DFT results

crystal & space group & method & result \\
\hline
C$_{4}$H$_{10}$O & P1 & r2SCAN+rVV10 shifted to the HSE06 gap & refractive index n at 42° from [010] (λ = 589 nm) 1.54; n (λ = 589 nm, E at 8° to a) 1.56; refractive index n at 51° from [010] (λ = 589 nm) 1.57 \\
NaTlReBr$_{6}$ & P-31c & r2SCAN+rVV10 shifted to the HSE06 gap & ordinary refractive index at 589 nm 2.24; index of refraction for c-polarized light (589 nm) 2.28 \\
Tb2Cu(SO4)2(OH)4 & P21/c & r2SCAN shifted to the HSE06 gap & n (λ = 589 nm, E at 34° to a) 1.67; refractive index along the b axis at 589 nm 1.69; 589 nm refractive index for polarization 26° off the c-axis 1.70 \\
Ba$_{2}$PuO$_{2}$(AsO$_{4}$)$_{2}$ & C2/m & r2SCAN shifted to the HSE06 gap & refractive index along the b axis at 589 nm 1.76; index of refraction for 589 nm light polarized perpendicular to the bc-plane 1.78; index of refraction for c-polarized light (589 nm) 1.87 \\
Cs$_{2}$TiTeS$_{2}$ & Cmcm & r2SCAN+rVV10 shifted to the HSE06 gap & n (E ∥ a, λ = 589 nm) 2.41; refractive index along the b axis at 589 nm 2.87; index of refraction for c-polarized light (589 nm) 3.29 \\
SrAsH & P21/m & r2SCAN shifted to the HSE06 gap & n (λ = 589 nm, E at 39° to a) 2.78; refractive index along the b axis at 589 nm 2.94; 589 nm refractive index for polarization 32° off the c-axis 2.97 \\
C$_{7}$H$_{9}$FN$_{2}$O$_{2}$ & P-1 & r2SCAN+rVV10 shifted to the HSE06 gap & n (λ = 589 nm, E at 43° to a) 1.49; n (λ = 589 nm, E at 47° to a) 1.75; refractive index n at 27° from [010] (λ = 589 nm) 1.89 \\
CdBeO$_{2}$ & Pna2$_{1}$ & r2SCAN shifted to the HSE06 gap & n (E ∥ a, λ = 589 nm) 1.99; refractive index along the b axis at 589 nm 2.05; index of refraction for c-polarized light (589 nm) 2.04 \\